First-principles data

Calculations on ScSi2NbO8 (space group I-4m2) (-2.4% biaxial strain in the (110) plane) with GGA-PBEsol yield a mean electron effective mass of 1.59 electron masses.
With GGA-PBEsol, we obtain for TiGe2O6 (space group C2) (-1.5% uniaxial strain along [001]) a mean electron effective mass of 1.30 electron masses.
With r²SCAN, we obtain for 51R-SiC a mean electron effective mass of 0.47 electron masses. In the lab, SiC (α, P63mc) shows an electron mass of 0.6 m_e (averaged effective mass).
Calculations on K2PdBr4 (space group P4/mmm) with RPBE yield a mean electron effective mass of 1.01 electron masses.
Calculations on Cd2GeSiO6 (space group R3) with GGA-PBE yield a mean electron effective mass of 0.22 electron masses.
With DFT-LDA, we obtain for PbLa2ZrO6 (space group P2_1/c) a mean electron effective mass of 0.70 electron masses.
Calculations on Sr2ZrSnO6 (space group P4/mcc) with DFT-LDA yield a mean electron effective mass of 0.42 electron masses.
Calculations on W4SSe7 (space group P3m1) with rev-vdW-DF2 yield a mean electron effective mass of 0.55 electron masses.
Calculations on GaBO2S (space group Ima2) with GGA-PBEsol yield a mean electron effective mass of 0.36 electron masses.
Calculations on YScIn2N4 (space group Cm) (+4.5% shear strain between [001] and [010]) with GGA-PBE yield a mean electron effective mass of 0.15 electron masses.
With r2SCAN+rVV10, we obtain for Pb3ZnS2Se2 (space group Cm) a mean electron effective mass of 0.34 electron masses.
Calculations on thenardite (Na2SO4) (+3% biaxial strain in the (001) plane) with RPBE yield a mean electron effective mass of 0.54 electron masses.
Calculations on Cs2Sn2Cl3Br3 (space group P4mm) with PW91 yield a mean electron effective mass of 0.15 electron masses.
With r²SCAN, we obtain for Ge3Hf3N8 (space group P-6) a mean electron effective mass of 0.33 electron masses.
With r2SCAN+rVV10, we obtain for Na2Cu2TeO6 (space group C2/m) (remark: doubtful) a mean electron effective mass of 5.44 electron masses.
Calculations on InAlO3 (space group I4/mcm) with GGA-PBEsol yield a mean electron effective mass of 0.21 electron masses.
Calculations on Si5GeN8 (space group Cc) (-2.4% uniaxial strain along [100]) with r²SCAN yield a mean electron effective mass of 0.51 electron masses.
Calculations on cubic RbPbI3 (space group Pm-3m) with DFT-LDA yield a mean electron effective mass of 0.12 electron masses.
With GGA-PBEsol, we obtain for GeSi3O8 (space group P2/m) (-2.4% uniaxial strain along [100], other dimensions held) a mean electron effective mass of 0.48 electron masses.
With r2SCAN+D4, we obtain for InGaS2 (space group R3m) (-1% biaxial strain in the (0001) plane) (remark: doubtful) a mean electron effective mass of 0.20 electron masses.
Calculations on CdIn2Se2Te2 (space group C2) (+3% uniaxial strain along [100]) with GGA-PBE yield a mean electron effective mass of 0.11 electron masses.
With GGA-PBE, we obtain for In2SeS (space group P-3m1) a mean electron effective mass of 0.10 electron masses.
With GGA-PBEsol, we obtain for MgZnTe2 (space group P3m1) (+2.4% biaxial strain in the (0001) plane, other dimensions held) a mean electron effective mass of 0.11 electron masses.
With r²SCAN, we obtain for Sc2In3AlN6 (space group Pm) (+1% uniaxial strain along [100]) a mean electron effective mass of 0.37 electron masses.